r2SCAN+rVV10 run on tetragonal (P42/nmc) Hf0.5Zr0.5O2 with Ba on 6.25% of the cation sites and Nb on 12.5% of the cation sites, stress-free, one quasi-random Hf13Zr13Nb4Ba2O64 cell (remark: not checked against measurements; the tetragonal cell is distorted, and is tetragonal only on average) finished: shortest edge length of the pseudo-cubic unit cell = 5.120 Å, intermediate pseudocubic lattice parameter = 5.124 Å, length of the longest pseudocubic cell edge = 5.313 Å
PBEsol run on monoclinic P21/c structure of HfO2 doped with lanthanum on 12.5% of the cation sites, compensated by vacancies on 3.12% of the O sites, the dopants filling adjacent cation planes in turn normal to the a axis of the polar phase, stress-free, Hf28La4O62 cell (remark: not checked against measurements) finished: shortest edge length of the pseudo-cubic unit cell = 5.173 Å, intermediate pseudocubic lattice parameter = 5.191 Å, length of the longest pseudocubic cell edge = 5.338 Å
r2SCAN run on ZrO2 in the antipolar orthorhombic phase, space group Pbca (No. 61), clamped to the polar phase's (101) plane at -1% biaxial strain, in its own lowest orientation (remark: not checked against measurements) finished: shortest edge length of the pseudo-cubic unit cell = 5.021 Å, intermediate pseudocubic lattice parameter = 5.090 Å, length of the longest pseudocubic cell edge = 5.264 Å
r2SCAN+rVV10 run on HfO2 + 6.25 at.% Er (cation basis), orthorhombic Pbca, antipolar, with 1.56% of O sites empty to balance the dopant charge, clamped to the polar phase's (001) plane at -2% biaxial strain, in its own lowest orientation, one quasi-random Hf30Er2O63 cell (remark: not checked against measurements) finished: shortest edge length of the pseudo-cubic unit cell = 4.931 Å, intermediate pseudocubic lattice parameter = 5.139 Å, length of the longest pseudocubic cell edge = 5.247 Å
PBEsol run on polar Pca2₁ phase of HfO2 with 6.25 cat.% Ba and compensating vacancies on 3.12% of O sites, clamped to the polar phase's (111) plane at +2% biaxial strain, in its own lowest orientation, one quasi-random Hf30Ba2O62 cell (remark: not checked against measurements) finished: shortest edge length of the pseudo-cubic unit cell = 5.064 Å, intermediate pseudocubic lattice parameter = 5.141 Å, length of the longest pseudocubic cell edge = 5.268 Å
LDA run on Al/H co-substituted tetragonal HfO2 of space group P42/nmc, with Al on 6.25% of cation sites and H on 3.12% of anion sites, stress-free, one quasi-random Hf30Al2O62H2 cell (remark: not checked against measurements) finished: shortest edge length of the pseudo-cubic unit cell = 4.982 Å, intermediate pseudocubic lattice parameter = 5.005 Å, length of the longest pseudocubic cell edge = 5.092 Å
r2SCAN+rVV10 run on ZrO2 + 6.25 at.% Mg (cation basis), orthorhombic Pbca, antipolar, with 3.12% of O sites empty to balance the dopant charge, clamped to the polar phase's (111) plane at +2% biaxial strain, in its own lowest orientation, one quasi-random Zr30Mg2O62 cell (remark: not checked against measurements) finished: shortest edge length of the pseudo-cubic unit cell = 5.090 Å, intermediate pseudocubic lattice parameter = 5.171 Å, length of the longest pseudocubic cell edge = 5.259 Å
PBEsol run on tetragonal (P42/nmc) HfO2 with Se on 3.12% of the anion sites, stress-free, Hf32O62Se2 cell (remark: not checked against measurements; the tetragonal cell is distorted, and is tetragonal only on average) finished: shortest edge length of the pseudo-cubic unit cell = 5.106 Å, intermediate pseudocubic lattice parameter = 5.128 Å, length of the longest pseudocubic cell edge = 5.268 Å
r2SCAN+rVV10 run on Hf0.5Zr0.5O2 in the orthorhombic Pbcn structure, clamped to the polar phase's (011) plane at +3% biaxial strain, in its own lowest orientation, one quasi-random Hf16Zr16O64 cell (remark: not checked against measurements) finished: shortest edge length of the pseudo-cubic unit cell = 4.827 Å, intermediate pseudocubic lattice parameter = 5.408 Å, length of the longest pseudocubic cell edge = 5.667 Å
LDA run on antipolar orthorhombic (Pbca) ZrO2 with Sr on 6.25% of the cation sites and W on 6.25% of the cation sites, stress-free, one quasi-random Zr28Sr2W2O64 cell (remark: not checked against measurements) finished: shortest edge length of the pseudo-cubic unit cell = 5.014 Å, intermediate pseudocubic lattice parameter = 5.057 Å, length of the longest pseudocubic cell edge = 5.216 Å
LDA run on polar Pca2₁ phase of Hf0.5Zr0.5O2 with 6.25 cat.% Ba and compensating vacancies on 3.12% of O sites, clamped to the polar phase's (001) plane at -2% biaxial strain, in its own lowest orientation, one quasi-random Hf15Zr15Ba2O62 cell (remark: not checked against measurements) finished: shortest edge length of the pseudo-cubic unit cell = 4.892 Å, intermediate pseudocubic lattice parameter = 5.136 Å, length of the longest pseudocubic cell edge = 5.260 Å
r2SCAN+rVV10 run on tetragonal P42/nmc HfO2 with Mg and Mo substituting 6.25% and 6.25% of the cations, respectively, stress-free, one quasi-random Hf28Mg2Mo2O64 cell (remark: not checked against measurements; the tetragonal cell is distorted, and is tetragonal only on average) finished: shortest edge length of the pseudo-cubic unit cell = 5.055 Å, intermediate pseudocubic lattice parameter = 5.061 Å, length of the longest pseudocubic cell edge = 5.162 Å